Calculated properties

Interstitial H paired with Ti substituting for Al in Al (Fm-3m) (108-site supercell, pair separation 1.79 Å, 4 common host neighbors, H coordinated by 5 Al) was studied in RPBE on rescaled r²SCAN geometries (remark: not checked against measurements), where its E<sub>bind</sub> (> 0 attractive, < 0 repulsive) equals 0.290 eV.

The B_i-H_i defect pair in Mo (Im-3m) (pair at 2.51 Å in a cell of 108 lattice sites, bridged by 2 host atoms, 6 Mo in the first shell of B, 4 in that of H) was studied in PBEsol on rescaled r²SCAN geometries (remark: not checked against measurements), where its E<sub>bind</sub> (> 0 attractive, < 0 repulsive) equals 0.072 eV.

Within r2SCAN, the defect pair of aluminum and off-center fluorine, each replacing one ruthenium atom, in hexagonal ruthenium (P63/mmc, no. 194) (supercell with 96 lattice sites) (remark: this method missed its lab check on indium's pairs in Cu and Ag; may include binding to the vacancy beside F; the interaction reaches far, so further shells and periodic images may matter) is found to have an E<sub>bind</sub> for the most energetically favourable geometry found (positive if bound) of 0.761 eV.

The substitutional Rh-F pair (both on Cu sites) in Cu (Fm-3m) (d = 4.33 Å vs 4.37 Å on the ideal lattice, 1 host neighbor in common, 108-site cell) was studied in PBEsol on rescaled r²SCAN geometries (remark: the same calculation in r2SCAN missed its lab check on indium's pairs in Cu and Ag), where its E<sub>bind</sub> (> 0 attractive, < 0 repulsive) equals 0.013 eV.

Within r2SCAN, interstitial O paired with Ru substituting for Rh in Rh (Fm-3m) (108-site supercell, pair separation 3.19 Å, 2 common host neighbors, O coordinated by 4 Rh) (remark: not checked against measurements) is found to have an E<sub>bind</sub> (> 0 attractive, < 0 repulsive) of -0.069 eV.

The C_i-H_i defect pair in RuAl (Pm-3m) (CsCl-type structure, 108-site supercell, separation 2.84 Å, 1 shared host neighbour, C with 2 Al and 4 Ru neighbours, H with 2 Ru and 2 Al neighbours) was studied in RPBE on rescaled r²SCAN geometries (remark: not checked against measurements), where its E<sub>bind</sub> (> 0 attractive, < 0 repulsive) equals -0.044 eV.